Computed values

| crystal | space group | functional | rigidity modulus [GPa] | elastic modulus [GPa] | lateral contraction ratio ν | D_calc [g/cm^3] | bulk modulus [GPa] | AU |
|---|---|---|---|---|---|---|---|---|
| Pt6VMg | P4/mmm | DFT (r2SCAN) | 104 | 270 | 0.30 | 17.3 | 231 | 0.22 |
| Ba2Ag2Se3 | C2/m | r2SCAN+rVV10 | 20.6 | 53.9 | 0.31 | 6.15 | 46.5 | 0.37 |
| Al2Ir2Fe2TiZr | P-4m2 | DFT (r2SCAN) | 130 | 325 | 0.25 | 10.2 | 217 | 0.01 |
| Al3Ru4P | Pmmm | DFT (r2SCAN) | 125 | 319 | 0.27 | 8.30 | 231 | 0.07 |